First-principles data

Calculations on FeCo3 (#221) with DFT (r2SCAN) yield a V/N of 11.1 Å3/atom.

With DFT (r2SCAN), we obtain for Ba4CaPt2In (I4/mcm) an elastic shear modulus of 10 GPa and a Young's modulus of 26 GPa.